compound; space group; method; RPA formation energy per Mg atom [eV]
Heusler MgNi2In; Fm-3m, no. 225; derived from the RPA on formation and cohesion (on PBEsol's orbitals); -0.87